Simulation summary

Task: estimate the DFT (PBEsol) result for Al replacing Rh at an asymmetric grain boundary of CsCl-type RhAl (Σ = 75, boundary planes (3 -4 0) and (2 -11 10), misorientation angle 52.2°) (energetically preferred among the arrangements tried, N_antisite/A = 1.5 nm⁻²) (remark: not checked against measurements; a lower structure may exist).
Answer: segregation energy from a substitutional site in bulk RhAl (negative if bound) (mean per antisite atom) -2.62 eV